Calculated properties

HSE06 on r²SCAN geometries gives an O atom (bonded to 1 In and 2 Zn; to 1 In, 1 Ga and 2 Zn without the defect; 3.63 Å from the defect) at an O vacancy (charge 0; the missing O was bonded to 2 Ga and 1 Zn; nearest metals In at 2.1 Å, Zn at 2.1 Å, Ga at 2.2 Å, Ga at 2.9 Å and In at 3.2 Å) in amorphous InGaZnO4 (remark: such values missed their lab check; a learned potential made the glass) a ¹⁷O quadrupolar coupling constant C_Q of 1.71 MHz.